DFT results

c-silicon, N_Si-Zn_Si associate, charge 0, spin 1/2, about Cs symmetry, nucleus: Si with 3 Si at 2.33 to 2.36 Å and 1 Zn at 2.39 Å, 3.87 Å from the atom with the most spin by r2SCAN on HSE06 geometries (remark: rough, as it's sensitive to the k-mesh; the isotropic part lacks core polarization) → isotropic ²⁹Si hyperfine coupling a 7.42 MHz, axial ²⁹Si hyperfine coupling b (A∥ = a + 2b) -1.39 MHz